DFT results

Formula & System & Functional & Remark & Participation of the named motion in the band [%] \\
\hline
α-cristobalite SiO$_{2}$(101) slab bearing 4.9 single silanols (≡Si-OH) per square nanometer of surface & band of the bend of OH bonded to Hf and Si (mixed with the bend of OH bonded to Si; motion of the slab's own bonds; the higher in wavenumber of 2 such; 2 modes per cell) at the reacting site before the step Hf-O-H* + SiCl4 → Hf-O-SiCl3* + HCl (earlier: HfCl4 binds at O-H and loses Cl as HCl, then H2O replaces the grafted group's Cl with OH, releasing HCl (three times)), 1.6 nm² cell & r2SCAN+rVV10 & - & 41 \\
Si(100)-(2×1), with one NH2 and one H on each dimer, and every NH2 on the same side of the row & band of the Hf-Cl stretch of Cl bonded to Hf (mixed with the motion of the slab's own bonds; the lower in wavenumber of 2 such; one mode per cell) at the reacting site after the step N-H* + HfCl4 → N-HfCl3* + HCl, 1.2 nm² cell & r2SCAN+rVV10 & the product may have lower forms; less sure, as it couples to atoms that were held & 56 \\